DFT results

r²SCAN gives an ordered alloy with Sb on 1 of 16 Si sites in Si (Fd-3m) (neutral Si15Sb cell of symmetry F-43m, in tension along [111], other stresses relaxed) a transverse strain (along [1-10], at 15% tensile strain) of -2.0 %, a transverse strain (along [1-10], at 16.2% tensile strain) of -2.0 %, a transverse strain (along [1-10], at 17.5% tensile strain) of -2.0 % and a transverse strain (along [1-10], at 20% tensile strain) of -2.0 %.
r²SCAN gives aluminium nitride (AlN) (P63mc, no. 186) (wurtzite-type, uniaxial tension along [2-1-10] superimposed on a constant 8 GPa hydrostatic pressure, other stresses relaxed, stress and strain excluding the hydrostatic preload) a transverse strain (perpendicular to the load and to [0001], at 1% tensile strain) of -0.3 %, a transverse strain (perpendicular to the load and to [0001], at 2.5% tensile strain) of -0.8 %, a transverse strain (perpendicular to the load and to [0001], at 5% tensile strain) of -1.7 %, a transverse strain (perpendicular to the load and to [0001], at 7.5% tensile strain) of -2.6 %, a transverse strain (perpendicular to the load and to [0001], at 10% tensile strain) of -3.6 % and a transverse strain (perpendicular to the load and to [0001], at 12.5% tensile strain) of -4.7 %.